DFT results

With LDA, we obtain for the (100) surface of lautite (CuAsS) [Pnma] (5.6 Å film) an ionisation energy of 4.75 eV.

With GGA-PBEsol, we obtain for a neutral Nb interstitial in Ba2ZrNbO6 [P4/mmm] (30-atom cell, from the pure elements) (remark: doubtful) a defect formation energy of 6.15 eV.

Calculations on Mo4S3Se2Te3 [Cm] with r²SCAN+rVV10 yield a calculated width of the largest electronic gap close to E_F of 0.615 eV and a calculated ε(lowest unoccupied) − ε(highest occupied) of 0.615 eV.

With HSE, we obtain for a two-dimensional (2D) nanosheet of S2Se2SnZr [No. 6] (3 layers) (remark: doubtful: the gap is so narrow that the bands may be crossed or inverted) a calculated minimum direct band gap of 0.864 eV.

With GGA-PBEsol, we obtain for Mn replacing Hg (MnHg) (next to 3 S and 1 Te) in Hg3S2Te [No. 156] (1 in 12) (remark: doubtful: it includes the strain energy of another functional's geometry) an energy of substitution of 0.10 eV.

Calculations on a two-dimensional (2D) nanosheet of ordered SnS1.5Se0.5 [No. 6] (3 layers) with PBE+D3(BJ) yield a calculated minimum direct band gap of 0.964 eV.

With PBE+U, we obtain for the zinc metatitanate(010) surface [No. 33] (5.1 Å film) a calculated band-gap energy of 3.14 eV. Experiment gives bulk ZnTiO3 (R-3) a band gap of 3.1 eV.

With r²SCAN, we obtain for AlInSe4Tl2 [No. 121] a formation energy per atom of -0.78 eV per atom.